When SnCaTe2 (space group P4/mmm, #123) is calculated with GGA-PBEsol, the bulk modulus is 44 GPa.

When In2AlLaO6 (space group R-3, #148) is calculated with r²SCAN, the lowest optical phonon at the zone centre (negative if imaginary) is 103.7 cm⁻¹, the mean electronic relative permittivity is 3.748 and the long-wavelength refractive index (mean over directions) is 1.936.